Computed values

Sn5Te4 (space group P3m1); r2SCAN+rVV10; volumetric mass density: 6.33 g/cm3; signed distance to the hull of all other phases (positive above): 12 meV per atom; cohesive energy: 3.28 eV/atom; density of states at the Fermi energy: 0.03 per eV per atom
Cu2PdGeO5 (space group P2/m); r²SCAN; volumetric mass density: 6.71 g/cm3; signed distance to the hull of all other phases (positive above): 35 meV per atom; density of states at the Fermi energy: 0.18 per eV per atom
CaVO3F (space group P4/nmm); r²SCAN; volumetric mass density: 3.56 g/cm3; signed distance to the hull of all other phases (positive above): 187 meV per atom; cohesive energy: 5.68 eV/atom; density of states at the Fermi energy: 0.04 per eV per atom
thorium ditelluride (space group P-62m); GGA-PBEsol; volumetric mass density: 8.98 g/cm3; signed distance to the hull of all other phases (positive above): 14 meV per atom; density of states at the Fermi energy: 0.13 per eV per atom
Ba2MnF7 (space group P21); r2SCAN+U; volumetric mass density: 4.79 g/cm3; signed distance to the hull of all other phases (positive above): 26 meV per atom
SnGeS3 (space group Pnma); rev-vdW-DF2; volumetric mass density: 4.18 g/cm3; signed distance to the hull of all other phases (positive above): 47 meV per atom [experimental value: SnGeS3 (monoclinic, P21/c): density = 3.879 g/cm³ (calculated from X-ray cell)]
potassium permanganate (space group Pnma); r2SCAN+rVV10; volumetric mass density: 2.92 g/cm3; signed distance to the hull of all other phases (positive above): 35 meV per atom; cohesive energy: 4.22 eV/atom [experimental value: density = 2.7 g/cm³ (given as specific gravity), cohesive energy = 2203.8 kJ/mol (enthalpy of atomisation at 298.15 K)]
Mo3Ge2 (space group P-1); r²SCAN; volumetric mass density: 9.52 g/cm3; signed distance to the hull of all other phases (positive above): 86 meV per atom; cohesive energy: 5.00 eV/atom; density of states at the Fermi energy: 0.53 per eV per atom
In2SiO3 (space group Pnma); r²SCAN; volumetric mass density: 4.46 g/cm3; signed distance to the hull of all other phases (positive above): 84 meV per atom; cohesive energy: 4.95 eV/atom; density of states at the Fermi energy: 0.03 per eV per atom
ScClF6 (space group Cmcm); r²SCAN; volumetric mass density: 2.54 g/cm3; signed distance to the hull of all other phases (positive above): 33 meV per atom; cohesive energy: 3.76 eV/atom
CaGaSb2 (space group Pmc21); r²SCAN; volumetric mass density: 4.97 g/cm3; signed distance to the hull of all other phases (positive above): 58 meV per atom; cohesive energy: 3.11 eV/atom; density of states at the Fermi energy: 0.15 per eV per atom
CaBiFeO4 (space group Pbca); r2SCAN+U; volumetric mass density: 5.49 g/cm3; signed distance to the hull of all other phases (positive above): 6 meV per atom
HfCuAg2 (space group P4/nmm); r²SCAN; volumetric mass density: 11.16 g/cm3; signed distance to the hull of all other phases (positive above): 36 meV per atom; cohesive energy: 4.06 eV/atom; density of states at the Fermi energy: 0.40 per eV per atom
GeRuO4 (space group I41md); r²SCAN; volumetric mass density: 6.60 g/cm3; signed distance to the hull of all other phases (positive above): 5 meV per atom; cohesive energy: 5.09 eV/atom
Gd2SnO5 (space group Cm); r2SCAN+rVV10; volumetric mass density: 7.96 g/cm3; signed distance to the hull of all other phases (positive above): 27 meV per atom; cohesive energy: 6.42 eV/atom
BeCN2 (space group Pnma); r²SCAN; volumetric mass density: 2.64 g/cm3; signed distance to the hull of all other phases (positive above): 49 meV per atom; cohesive energy: 5.79 eV/atom
Ag2SbXeF11 (space group C2/c); r2SCAN+rVV10; volumetric mass density: 4.89 g/cm3; signed distance to the hull of all other phases (positive above): -1 meV per atom; cohesive energy: 2.94 eV/atom
In2WN4 (space group Pmn21), no spin; r²SCAN; volumetric mass density: 6.63 g/cm3; cohesive energy: 4.71 eV/atom
TmWO3(PO4) (space group Pm); r2SCAN+rVV10; volumetric mass density: 5.88 g/cm3; signed distance to the hull of all other phases (positive above): 138 meV per atom
LaCr3 (space group C2/m); r²SCAN; volumetric mass density: 5.81 g/cm3; signed distance to the hull of all other phases (positive above): 264 meV per atom; cohesive energy: 3.33 eV/atom; density of states at the Fermi energy: 0.60 per eV per atom
BaSrLaSc2AlO8 (space group Pc); r²SCAN; volumetric mass density: 5.20 g/cm3; signed distance to the hull of all other phases (positive above): 17 meV per atom; cohesive energy: 6.54 eV/atom
Mn4Rh3Pt (space group I4/mmm); r²SCAN; volumetric mass density: 10.77 g/cm3; signed distance to the hull of all other phases (positive above): 17 meV per atom; cohesive energy: 4.86 eV/atom; density of states at the Fermi energy: 1.05 per eV per atom
MnP-type iron arsenide (space group Pnma); r²SCAN; volumetric mass density: 7.75 g/cm3; signed distance to the hull of all other phases (positive above): 0 meV per atom; cohesive energy: 3.87 eV/atom; density of states at the Fermi energy: 0.07 per eV per atom [experimental value: density = 7.83 g/cm³]
WIr3Si4 (space group Pm); r²SCAN; volumetric mass density: 12.94 g/cm3; signed distance to the hull of all other phases (positive above): 129 meV per atom; cohesive energy: 6.49 eV/atom; density of states at the Fermi energy: 0.28 per eV per atom
MgMn4Ge3 (space group P4/nmm); r²SCAN; volumetric mass density: 5.75 g/cm3; signed distance to the hull of all other phases (positive above): 66 meV per atom; cohesive energy: 3.45 eV/atom; density of states at the Fermi energy: 0.40 per eV per atom
BaCr2RuO6 (space group C2/m); r2SCAN+U; volumetric mass density: 6.27 g/cm3; signed distance to the hull of all other phases (positive above): 48 meV per atom; density of states at the Fermi energy: 0.09 per eV per atom
Ba2Ge2Bi (space group Pmc21); r²SCAN; volumetric mass density: 5.68 g/cm3; signed distance to the hull of all other phases (positive above): 8 meV per atom; cohesive energy: 3.63 eV/atom
CaLa2ZrSe6 (space group Pnnm); r2SCAN+rVV10; volumetric mass density: 5.65 g/cm3; signed distance to the hull of all other phases (positive above): 41 meV per atom; cohesive energy: 5.40 eV/atom
CuMnInO3 (space group R3m); r2SCAN+U; volumetric mass density: 5.73 g/cm3; signed distance to the hull of all other phases (positive above): 53 meV per atom
Ga2GeTe4 (space group P21/m); r2SCAN+rVV10; volumetric mass density: 5.64 g/cm3; signed distance to the hull of all other phases (positive above): 18 meV per atom; cohesive energy: 3.15 eV/atom; density of states at the Fermi energy: 0.08 per eV per atom
Zr2GeO6 (space group C2/c); r²SCAN; volumetric mass density: 5.99 g/cm3; signed distance to the hull of all other phases (positive above): 4 meV per atom; cohesive energy: 6.70 eV/atom
In3Bi (space group R-3), no spin; r2SCAN+rVV10; volumetric mass density: 8.12 g/cm3; cohesive energy: 2.61 eV/atom; density of states at the Fermi energy: 0.448 per eV per atom